* monoclinic BaTi2O5 (barium dititanate) in C2: HSE E_form -3.2 eV per atom
* BaNiIn in P-6m2: LDA E_form -0.1 eV per atom
* hexagonal CsIrTe2 in P63/mmc: SCAN (remark: doubtful: it includes the strain energy of another functional's geometry) E_form -0.6 eV per atom
* rhombohedral Au3In4 in R-3m: MACE-MPA-0 (machine-learned potential) E_form -0.2 eV per atom